We ran DFT-r2SCAN on TiVNi₂Si₂Ge₂ (No. 69) (remark: doubtful: the cell and its end members may not have kept one structure) and found that its mixing energy relative to TiVNi₂Si₄ and TiVNi₂Ge₄ in the I4/mmm structure is 20.55 meV atom⁻¹.